{"compound": "In3N2P", "space_group": "P3m1", "system": "+1% uniaxial strain along [11-20]", "method": "r²SCAN", "lattice constant a [Å]": 3.735, "lattice constant c [Å]": 18.38, "density [g/cm³]": 5.993, "mean distance to the nearest neighbour [Å]": 2.246, "shortest distance from In to its first shell of neighbours [Å]": 2.165, "longest distance from In to its first shell of neighbours [Å]": 2.512}
{"compound": "LaNi₃Cu₂ intermetallic", "space_group": "P6/mmm", "method": "r²SCAN", "lattice constant a [Å]": 5.049, "lattice constant c [Å]": 3.926, "density [g/cm³]": 8.467, "mean distance to the nearest neighbour [Å]": 2.524, "shortest distance from Cu to its first shell of neighbours [Å]": 2.445, "longest distance from Cu to its first shell of neighbours [Å]": 2.445}
{"compound": "MgCeSn intermetallic", "space_group": "I4/mmm", "method": "GGA-PBEsol", "lattice constant a [Å]": 4.426, "lattice constant c [Å]": 16.10, "density [g/cm³]": 5.964, "mean distance to the nearest neighbour [Å]": 3.110, "shortest distance from Sn to its first shell of neighbours [Å]": 3.075, "longest distance from Sn to its first shell of neighbours [Å]": 3.211}
{"compound": "ZrTe2", "space_group": "R-3m", "system": "+0.5% biaxial strain in the (0001) plane", "measured": "unstrained ZrTe2 (P-3m1): density = 6.38 g/cm³", "method": "r2SCAN+D3(BJ)", "lattice constant a [Å]": 4.006, "lattice constant c [Å]": 20.86, "density [g/cm³]": 5.954, "mean distance to the nearest neighbour [Å]": 2.907, "shortest distance from Zr to its first shell of neighbours [Å]": 2.907, "longest distance from Zr to its first shell of neighbours [Å]": 2.907}
{"compound": "Sn2SiS2Se4", "space_group": "P3m1", "system": "at 1 GPa", "method": "HSE06+D3", "lattice constant a [Å]": 3.619, "lattice constant c [Å]": 18.09, "density [g/cm³]": 5.226, "mean distance to the nearest neighbour [Å]": 2.556, "shortest distance from S to its first shell of neighbours [Å]": 2.418, "longest distance from S to its first shell of neighbours [Å]": 2.553}
{"compound": "SnGeSi₄", "space_group": "P3m1", "system": "uniaxially strained by -1.6% along [0001]", "method": "r²SCAN", "lattice constant a [Å]": 4.012, "lattice constant c [Å]": 19.41, "density [g/cm³]": 3.727, "mean distance to the nearest neighbour [Å]": 2.396, "shortest distance from Si to its first shell of neighbours [Å]": 2.325, "longest distance from Si to its first shell of neighbours [Å]": 2.572}
{"compound": "Al₃BNP₃", "space_group": "Cm", "method": "HSE", "lattice constant a [Å]": 11.67, "lattice constant b [Å]": 3.495, "lattice constant c [Å]": 6.164, "density [g/cm³]": 2.657, "mean distance to the nearest neighbour [Å]": 1.980, "β of the conventional cell [°]": 98.94}
{"compound": "Cu2ZnGeTe4", "space_group": "I-4", "system": "-0.5% biaxial strain in the (001) plane", "measured": "unstrained Cu2ZnGeTe4 (stannite, I-42m): density = 6.067 g/cm³ (300 K, X-ray)", "method": "r²SCAN", "lattice constant a [Å]": 5.992, "lattice constant c [Å]": 12.06, "density [g/cm³]": 5.949, "mean distance to the nearest neighbour [Å]": 2.576, "shortest distance from Te to its first shell of neighbours [Å]": 2.551, "longest distance from Te to its first shell of neighbours [Å]": 2.643}